Simulation summary

TiMoSSe₃ (P3m1), under biaxial strain of +1.6% in the (0001) plane by r²SCAN+D3(BJ) → relative change in the (0001) interplanar spacing -0.731 %